Simulation summary

Within ωB97X-D3(BJ), the gas-phase formation of Zr(OH)3Cl and HCl from Zr(OH)2Cl2 and H2O by protonolysis is found to have a first reactant's reacting Zr–Cl bond length of 2.36 Å, a Mayer bond index for the Zr-Cl bond that reacts in the first reactant of 1.00, a Hirshfeld charge q_Zr in reactant 1 of 0.77 e, a separation between the H and O atoms of the second reactant's reacting bond of 0.96 Å and a Mayer bond order of the second reactant's reacting hydrogen–oxygen bond of 1.00.